formula  case  method  remark  result
amorphous InGaZnO₄ cooled from the melt at 270 K/ps  24 In atoms, quenched sample no. 5, free of defects  r2SCAN with semicore states  such values missed their lab check, which had only other elements; a learned potential made the glass  avg. ¹¹⁵In QCC magnitude (C_Q, all sites) 237 MHz; average absolute ¹¹⁵In NQCC (C_Q) across the 14 sites bonded to 5 O atoms 261 MHz; average absolute ¹¹⁵In NQCC (C_Q) across the 9 sites bonded to 6 O atoms 191 MHz
adsorbate-free W(110) surface  ordered monolayer of the phosphonic acid C12H27O3P (R-PO(OH)2 → RPO3* + H2, R = dodecyl), 3.54 molecules per square nanometre, with 1 in the computational cell  optB88-vdW on rev-vdW-DF2 geometries  not checked against measurements  reaction energy per molecule relative to the uncoated surface and gas-phase molecules (negative = favorable) -4.76 eV
vacancy-compensated P21/c ZrO₂ with 12.5 cation% La and 3.12% of the O sites empty (dopants filling adjacent cation layers in sequence, layer normal along c of the polar phase)  variable-cell relaxation to zero stress, Zr₂₈La₄O₆₂ supercell  DFT (PBEsol)  -  mean strain-clamped static permittivity, electronic plus ionic 23.4; minimum principal static dielectric constant (clamped, constant strain) 19.9; intermediate principal component of the static permittivity tensor (clamped) 24.1; greatest principal value of the static relative permittivity tensor at zero strain change 26.1
a regular Si-Si bond with added 2 H near the interface of SiO2 on Si(001)  0.2 Å into the amorphous SiO2 from interface 2  HISS  one site in one model; not checked against measurements  ΔE_rxn for passivation (ref. molecular H₂, E_F at Si midgap, neg. = exothermic) 0.43 eV
α-cristobalite SiO2(101) with 4.9 single silanols per nm²  C atom (in C4H11NSi; bonded to 3 H and Si; one of 2 alike) of the adsorbed product of the step O-SiMe2(NMe2)* + H → O-SiMe2(NMeCH2)* + H2 (earlier: SiMe2(NMe2)2 binds at O-H and loses NMe2 as HNMe2), coverage 0.61 per nm²  HSE06 ΔSCF on r2SCAN+rVV10 geometries  its lab check passed, but had no case like this; the product may have lower forms  C 1s BE (vs. E_vac of the adsorbate-free surface, one-point calibration to experiment) 289.97 eV
Σ5 (210)[001] symmetric tilt grain boundary in fcc Cu  loaded normal to the GB at 0 K, lateral dimensions fixed, 30-site bicrystal, minimum width 3.6 Å, GB spacing 12 Å, 520 eV cutoff, strain relative to the clean bicrystal length, tension positive  DFT (PBEsol)  -  normal stress σ_n (ε = 18%) 20.3 GPa; normal stress σ_n (ε = 21%) 21.4 GPa
gaseous SH(NMe2)  name: (dimethylamido)hydridosulfur  ωB97M-V//ωB97X-D3(BJ)  not checked against measurements  vertical ionisation energy (VIE) 9.10 eV; adiabatic ionization energy 7.78 eV; adiabatic electron affinity (anion is a weakly bound complex of fragments) 0.12 eV; anion VDE (anion is a weakly bound complex of fragments) 2.71 eV
amorphous indium gallium zinc oxide with an atomic ratio of In:Ga:Zn = 2:1:2  Zn atom (neighbours O at 1.94, 2.06 and 2.12 Å; H at 1.54 Å; nearest metal Zn at 2.95 Å; 1.54 Å from the defect) at interstitial H (charge -1; as H on metal; nearest metals Zn at 1.5 Å, Zn at 1.9 Å, Zn at 2.3 Å, In at 2.7 Å and Zn at 3.3 Å)  HSE06 ΔSCF on r2SCAN geometries  not checked against measurements; a learned potential made the glass; usually not the lowest form at this charge; includes a lasting rearrangement of the glass; without the cell's charged background, about 0.2 eV higher per unit of positive charge  Zn 2p XPS binding energy shift vs. the mean over Zn atoms in the defect-free film 0.11 eV
gaseous HfCp2Cl2  name: dichlorobis(cyclopentadienyl)hafnium  ωB97M-V without VV10//ωB97X-D3(BJ)  not checked against measurements  average static electronic dipole polarizability 24.4 Å³
gaseous WHF3  name: trifluorohydridotungsten  r2SCAN-D4//ωB97X-D3(BJ)  not checked against measurements; a ground state's spin is unsure  electron affinity (adiabatic) 1.29 eV; VDE of the anion 2.31 eV
180°-twisted PtS₂ bilayer shifted halfway from AbC AcB to AbC BaC stacking  compressed along the stacking direction at 1 GPa, stacking written bottom first, anions in caps  rev-vdW-DF2  not checked against measurements; sensitive to the choice of valence shells  ΔE (ΔH) relative to AbC AcB stacking 34.49 meV per unit cell; van der Waals gap (distance between facing atomic planes) 2.799 Å
zincite (ZnO)  C substitutional on O, charge -1, spin 1/2, about C1 symmetry, nucleus: Zn with 1 C at 1.97 Å and 3 O at 2.00 to 2.04 Å, 1.97 Å from the atom with the most spin  PBEsol on HSE06 geometries  the isotropic part lacks core polarization  isotropic part of the zinc-67 hyperfine coupling 41.6 MHz; Zn-67 anisotropic HFCC A_dip (A∥ = A_iso + 2A_dip) 6.23 MHz
hexagonal close-packed Zr  r²SCAN geometry  PBEsol + Boltzmann transport with a constant relaxation time  the same calculation in r2SCAN missed its lab check on Hall coefficients for a constant mean free path  ordinary Hall effect (OHE) coefficient in a weak a-axis magnetic field at 295 K (negative for electrons) -1.96 ×10⁻¹⁰ m³/C; initial slope dρ_H/dB of the ordinary Hall resistivity at 295 K for B ∥ c (negative if electron-like) 3.56 ×10⁻¹⁰ m³/C; 295 K ordinary Hall coeff. (low field, avg. over directions, − for electrons, + for holes) -0.118 ×10⁻¹⁰ m³/C
amorphous indium gallium zinc oxide with an atomic ratio of In:Ga:Zn = 2:1:1  Ga atom (bonded to 4 O; 3.20 Å from the defect) at interstitial H (charge -1; as H on metal; nearest metals In at 1.8 Å, Ga at 2.6 Å, Zn at 2.7 Å, Zn at 2.7 Å and In at 2.7 Å)  LAK on r2SCAN geometries  such values missed their lab check; a learned potential made the glass; usually not the lowest form at this charge; includes a lasting rearrangement of the glass; the sign means little, as η is near 1  ⁷¹Ga quadrupolar coupling constant C_Q 15.8 MHz
non-crystalline TiO₂ with 4.1 surface OH groups per square nanometer  reaction C4H9S* + H* → BuSH at a full inhibitor layer of butanethiol (bound by BuSH + OH* → C4H9S* + H2O; 2.7 per nm²), cell footprint 1.46 nm²  transition-state theory on optB88-vdW//r2SCAN+rVV10  r2SCAN+rVV10 missed its lab check on layers' densities and losses; a higher saddle may lie on the way; one patch of a glass that a learned potential made; the reference surface relaxed to a lower form  Arrhenius parameter E_a for the forward rate constant at 250 °C 0.78 eV; log10 k_fwd (k_fwd in s⁻¹) at 250 °C 5.2; log10 of the reverse rate constant in s⁻¹ at 250 °C 1.7
free monolayer of MoS2  -  r2SCAN+rVV10  a thin slab's edges, which may be those of its other face  E_VBM − E_vac -6.16 eV; CBM vs. vacuum -4.40 eV